Calculated properties

r2SCAN+U, with Gd³⁺ and U = 5 eV gives rhombohedral GdBiO₃ (space group R-3, #148) (U: 5, valence: 3) a position of the highest filled 4f level by r2SCAN+U of -5.5 eV and a position of the lowest empty 4f level by r2SCAN+U of 6.4 eV.

r2SCAN+U, with Nd³⁺ and U = 5 eV gives trigonal neodymium(III) oxide (Nd₂O₃) (space group P-3m1, #164) (U: 5, valence: 3) a position of the highest filled 4f level by r2SCAN+U of -2.1 eV and a position of the lowest empty 4f level by r2SCAN+U of 4.8 eV.

r2SCAN+U, with Gd³⁺ and U = 5 eV predicts that Li3GdP2 (space group P-3m1) (U: 5, valence: 3) has a position of the highest filled 4f level by r2SCAN+U of -8.0 eV and a position of the lowest empty 4f level by r2SCAN+U of 3.7 eV.

r2SCAN+U, with Gd³⁺ and U = 5 eV gives triclinic Gd₃Y₅O₁₂ (space group P1, #1) (U: 5, valence: 3) a position of the highest filled 4f level by r2SCAN+U of -4.4 eV and a position of the lowest empty 4f level by r2SCAN+U of 7.3 eV.

r2SCAN+U, with Pr³⁺ and U = 5 eV predicts that fergusonite praseodymium niobate (U: 5, valence: 3) has a position of the highest filled 4f level by r2SCAN+U of -0.8 eV and a position of the lowest empty 4f level by r2SCAN+U of 5.0 eV.

r2SCAN+U, with Eu²⁺ and U = 5 eV predicts that orthorhombic Sr₃EuO₄ (space group Cmmm, #65) (U: 5, valence: 2) has a position of the highest filled 4f level by r2SCAN+U of 2.1 eV and a position of the lowest empty 4f level by r2SCAN+U of 12.70 eV.

r2SCAN+U, with Er³⁺ and U = 5 eV predicts that triclinic Er₄Zr₃O₁₂ (space group P-1, #2) (U: 5, valence: 3) has a position of the highest filled 4f level by r2SCAN+U of -2.3 eV and a position of the lowest empty 4f level by r2SCAN+U of 5.9 eV.

r2SCAN+U, with Tm³⁺ and U = 5 eV predicts that TmCuW2O8 (space group P2/c) (U: 5, valence: 3) has a position of the highest filled 4f level by r2SCAN+U of -5.1 eV and a position of the lowest empty 4f level by r2SCAN+U of 1.4 eV.

r2SCAN+U, with Gd³⁺ and U = 5 eV predicts that Gd7BiNb8O32 (space group C2) (U: 5, valence: 3) has a position of the highest filled 4f level by r2SCAN+U of -5.2 eV and a position of the lowest empty 4f level by r2SCAN+U of 6.8 eV.